First-principles data

Within PET-OMat-S (machine-learned potential), AuBaGa<sub>3</sub> in I4mm is found to have a modulus of rigidity (Hill average) of 25.59 GPa, an E<sub>VRH</sub> of 65.59 GPa, an elastic tensor component C<sub>11</sub> of 82.07 GPa, an elastic tensor component C<sub>12</sub> of 28.90 GPa, an elastic tensor component C<sub>13</sub> of 36.22 GPa and an elastic tensor component C<sub>33</sub> of 84.70 GPa.

Hg2Zn3SSe4 in R3m was studied in DFT (PBEsol), where its modulus of rigidity (Hill average) equals 21.52 GPa, its E<sub>VRH</sub> equals 57.69 GPa, its elastic tensor component C<sub>11</sub> equals 91.46 GPa, its elastic tensor component C<sub>12</sub> equals 43.85 GPa, its elastic tensor component C<sub>13</sub> equals 41.06 GPa and its elastic tensor component C<sub>33</sub> equals 107.5 GPa.

Within B3LYP, O<sub>8</sub>Sn<sub>3</sub>Sr<sub>2</sub> in C2/m is found to have a modulus of rigidity (Hill average) of 46.44 GPa, an E<sub>VRH</sub> of 121.8 GPa, a frequency of the highest optical mode at Γ in the computed cell of 609.8 cm-1, a Hill-averaged Poisson ratio of 0.311, a polycrystalline P-wave velocity of 5.556 km/s and a transverse acoustic velocity v<sub>T</sub> in polycrystalline form of 2.907 km/s.

Ag<sub>3</sub>Pd<sub>2</sub> in R-3m was studied in PET-OMat-S (machine-learned potential), where its modulus of rigidity (Hill average) equals 39.75 GPa, its E<sub>VRH</sub> equals 106.9 GPa, its elastic tensor component C<sub>11</sub> equals 180.5 GPa, its elastic tensor component C<sub>12</sub> equals 84.63 GPa, its elastic tensor component C<sub>13</sub> equals 78.10 GPa and its elastic tensor component C<sub>33</sub> equals 191.2 GPa.

Within SevenNet-0 (machine-learned potential), BeMg<sub>3</sub>N<sub>2</sub>O in P4/mmm is found to have a modulus of rigidity (Hill average) of 61.45 GPa, an E<sub>VRH</sub> of 159.4 GPa, an elastic tensor component C<sub>11</sub> of 241.1 GPa, an elastic tensor component C<sub>12</sub> of 55.31 GPa, an elastic tensor component C<sub>13</sub> of 73.71 GPa and an elastic tensor component C<sub>33</sub> of 300.9 GPa.

Ba<sub>5</sub>O<sub>15</sub>V<sub>4</sub> in P-3m1 was studied in PET-MAD-S 1.6+D3(BJ) (machine-learned potential), where its modulus of rigidity (Hill average) equals 38.50 GPa, its E<sub>VRH</sub> equals 104.0 GPa, its elastic tensor component C<sub>11</sub> equals 230.0 GPa, its elastic tensor component C<sub>12</sub> equals 87.12 GPa, its elastic tensor component C<sub>13</sub> equals 54.93 GPa and its elastic tensor component C<sub>33</sub> equals 200.2 GPa.

Within Stillinger-Weber (force field), Hg<sub>6</sub>SSe<sub>5</sub> in P3m1 is found to have a modulus of rigidity (Hill average) of 19.61 GPa, an E<sub>VRH</sub> of 52.49 GPa, an elastic tensor component C<sub>11</sub> of 81.94 GPa, an elastic tensor component C<sub>12</sub> of 42.46 GPa, an elastic tensor component C<sub>13</sub> of 38.26 GPa and an elastic tensor component C<sub>33</sub> of 85.63 GPa.

cotunnite (PbCl2) in Pnma (at 2 GPa) was studied in DFT (PBEsol), where its modulus of rigidity (Hill average) equals 13.83 GPa, its E<sub>VRH</sub> equals 37.39 GPa, its Hill-averaged Poisson ratio equals 0.352, its polycrystalline P-wave velocity equals 3.080 km/s and its transverse acoustic velocity v<sub>T</sub> in polycrystalline form equals 1.471 km/s. When PbCl2 (orthorhombic, Pnma) at ambient pressure is measured, the shear modulus is 10.24 GPa (298 K, Hill average of single-crystal constants, Brillouin scattering elastic constants), the Poisson's ratio is 0.342 (single crystal, 298 K, isotropic Hill average from single-crystal elastic constants, Brillouin scattering), the longitudinal speed of sound is 2.698 km/s (298 K, isotropic Hill average from single-crystal constants, Brillouin scattering elastic constants) and the transverse speed of sound is 1.323 km/s (298 K, isotropic Hill average from single-crystal constants, Brillouin scattering elastic constants).

Within PET-OMAD-S (machine-learned potential), Al<sub>3</sub>GaLuTi<sub>2</sub> in Fmm2 is found to have a modulus of rigidity (Hill average) of 53.17 GPa, an E<sub>VRH</sub> of 133.4 GPa, a frequency of the highest optical mode at Γ in the computed cell of 364.5 cm-1, an E<sub>mix</sub> (ref. LuTi<sub>2</sub>Ga<sub>4</sub> and LuTi<sub>2</sub>Al<sub>4</sub>, both I4/mmm) of -4.864 meV per atom, a Hill-averaged Poisson ratio of 0.254 and a polycrystalline P-wave velocity of 5.282 km/s.

Within PET-OMat-S (machine-learned potential), Cs4AuBr3 in Cmmm is found to have a modulus of rigidity (Hill average) of 4.92 GPa, an E<sub>VRH</sub> of 12.68 GPa, a Hill-averaged Poisson ratio of 0.288, a polycrystalline P-wave velocity of 2.043 km/s, a transverse acoustic velocity v<sub>T</sub> in polycrystalline form of 1.115 km/s and an elastic-constant Debye temperature T<sub>D</sub> of 100.0 K.

ordered CuIn<sub>0.5</sub>Ga<sub>0.5</sub>O<sub>2</sub> in Pmma was studied in DFT (PBEsol), where its modulus of rigidity (Hill average) equals 47.87 GPa, its E<sub>VRH</sub> equals 129.7 GPa, its Hill-averaged Poisson ratio equals 0.355, its polycrystalline P-wave velocity equals 5.785 km/s and its transverse acoustic velocity v<sub>T</sub> in polycrystalline form equals 2.744 km/s.

Within DFT (PBEsol), ordered HgSn<sub>0.5</sub>Ge<sub>0.5</sub>As<sub>0.5</sub>P<sub>1.5</sub> in P1 is found to have a modulus of rigidity (Hill average) of 31.56 GPa, an E<sub>VRH</sub> of 81.78 GPa, a frequency of the highest optical mode at Γ in the computed cell of 350.8 cm-1, an E<sub>mix</sub> (ref. Hg<sub>2</sub>SnGeP<sub>4</sub> and Hg<sub>2</sub>SnGeAs<sub>4</sub>, both I-4) of 2.296 meV per atom, a Hill-averaged Poisson ratio of 0.296 and a polycrystalline P-wave velocity of 4.090 km/s.

ordered In<sub>0.2</sub>Ga<sub>0.2</sub>Al<sub>0.6</sub>P in R3m was studied in PET-MAD-S 1.6 (machine-learned potential), where its modulus of rigidity (Hill average) equals 43.46 GPa, its E<sub>VRH</sub> equals 109.5 GPa, its elastic tensor component C<sub>11</sub> equals 141.1 GPa, its elastic tensor component C<sub>12</sub> equals 47.22 GPa, its elastic tensor component C<sub>13</sub> equals 37.71 GPa and its elastic tensor component C<sub>33</sub> equals 158.3 GPa.

Within PET-OMat-S (machine-learned potential), Ca2VO3 in Immm is found to have a modulus of rigidity (Hill average) of 80.41 GPa, an E<sub>VRH</sub> of 195.7 GPa, a Hill-averaged Poisson ratio of 0.216, a polycrystalline P-wave velocity of 7.595 km/s, a transverse acoustic velocity v<sub>T</sub> in polycrystalline form of 4.568 km/s and an elastic-constant Debye temperature T<sub>D</sub> of 642.0 K.

Ga5P4Sb in I-4m2 was studied in GFN1-xTB (tight binding), where its modulus of rigidity (Hill average) equals 32.34 GPa, its E<sub>VRH</sub> equals 83.45 GPa, its elastic tensor component C<sub>11</sub> equals 118.2 GPa, its elastic tensor component C<sub>12</sub> equals 30.59 GPa, its elastic tensor component C<sub>13</sub> equals 50.04 GPa and its elastic tensor component C<sub>33</sub> equals 98.81 GPa.

Within PET-OMat-S (machine-learned potential), ordered Cd<sub>0.375</sub>Zn<sub>0.625</sub>S in P3m1 is found to have a modulus of rigidity (Hill average) of 25.34 GPa, an E<sub>VRH</sub> of 66.76 GPa, an elastic tensor component C<sub>11</sub> of 94.01 GPa, an elastic tensor component C<sub>12</sub> of 45.54 GPa, an elastic tensor component C<sub>13</sub> of 37.89 GPa and an elastic tensor component C<sub>33</sub> of 118.9 GPa.

Ag<sub>2</sub>MgSSe<sub>3</sub>Sn in Cm was studied in DFT (PBEsol), where its modulus of rigidity (Hill average) equals 13.28 GPa, its E<sub>VRH</sub> equals 36.79 GPa, its Hill-averaged Poisson ratio equals 0.385, its polycrystalline P-wave velocity equals 3.754 km/s, its transverse acoustic velocity v<sub>T</sub> in polycrystalline form equals 1.621 km/s and its elastic-constant Debye temperature T<sub>D</sub> equals 184.6 K.

Within PET-OMAD-S (machine-learned potential), Ba<sub>2</sub>Cl<sub>6</sub>RbTl in R3 is found to have a modulus of rigidity (Hill average) of 6.87 GPa, an E<sub>VRH</sub> of 18.23 GPa, an elastic tensor component C<sub>11</sub> of 30.88 GPa, an elastic tensor component C<sub>12</sub> of 19.29 GPa, an elastic tensor component C<sub>13</sub> of 11.82 GPa and an elastic tensor component C<sub>33</sub> of 19.17 GPa.

Br<sub>2</sub>INa in R-3m was studied in SevenNet-l3i5 (machine-learned potential), where its modulus of rigidity (Hill average) equals 2.53 GPa, its E<sub>VRH</sub> equals 7.11 GPa, its elastic tensor component C<sub>11</sub> equals 13.13 GPa, its elastic tensor component C<sub>12</sub> equals 7.35 GPa, its elastic tensor component C<sub>13</sub> equals 11.70 GPa and its elastic tensor component C<sub>33</sub> equals 44.79 GPa.

AlGa3As2Sb2 in C2 was studied in MACE-MPA-0 (machine-learned potential), where its modulus of rigidity (Hill average) equals 28.54 GPa, its E<sub>VRH</sub> equals 72.67 GPa, its frequency of the highest optical mode at Γ in the computed cell equals 310.8 cm-1, its E<sub>mix</sub> (ref. Al<sub>2</sub>AsSb and Ga<sub>2</sub>AsSb, both I-42d) equals -2.524 meV per atom, its Hill-averaged Poisson ratio equals 0.273 and its empirically predicted hardness H<sub>V</sub> equals 4.309 GPa.

Within HSE06 hybrid DFT, AuBiCsK in Ama2 is found to have a modulus of rigidity (Hill average) of 4.77 GPa, an E<sub>VRH</sub> of 12.79 GPa, a frequency of the highest optical mode at Γ in the computed cell of 147.4 cm-1, an E<sub>mix</sub> (ref. Cs<sub>2</sub>AuBi and K<sub>2</sub>AuBi, both Cmcm) of 15.24 meV per atom, a Hill-averaged Poisson ratio of 0.341 and a polycrystalline P-wave velocity of 1.842 km/s.

Within PET-OMAD-S (machine-learned potential), BaGa<sub>2</sub>Se<sub>2</sub>Te<sub>2</sub> in Cccm is found to have a modulus of rigidity (Hill average) of 14.95 GPa, an E<sub>VRH</sub> of 37.47 GPa, a Hill-averaged Poisson ratio of 0.253, a polycrystalline P-wave velocity of 2.949 km/s, a transverse acoustic velocity v<sub>T</sub> in polycrystalline form of 1.696 km/s and an elastic-constant Debye temperature T<sub>D</sub> of 177.6 K.

MoNb<sub>3</sub>Ru<sub>2</sub> in Cmmm was studied in PET-OMat-S (machine-learned potential), where its modulus of rigidity (Hill average) equals 83.33 GPa, its E<sub>VRH</sub> equals 222.3 GPa, its Hill-averaged Poisson ratio equals 0.334, its polycrystalline P-wave velocity equals 5.851 km/s, its transverse acoustic velocity v<sub>T</sub> in polycrystalline form equals 2.921 km/s and its elastic-constant Debye temperature T<sub>D</sub> equals 384.4 K.

YCs2BiSeS3 in Pm was studied in PET-OMAD-S (machine-learned potential), where its modulus of rigidity (Hill average) equals 22.36 GPa, its E<sub>VRH</sub> equals 56.40 GPa, its Hill-averaged Poisson ratio equals 0.261, its polycrystalline P-wave velocity equals 3.652 km/s, its transverse acoustic velocity v<sub>T</sub> in polycrystalline form equals 2.077 km/s and its elastic-constant Debye temperature T<sub>D</sub> equals 222.2 K.